First-principles data

## Cu2SSe in P3m1
PBE results
lattice constant a: 3.885 Å
lattice constant c: 17.12 Å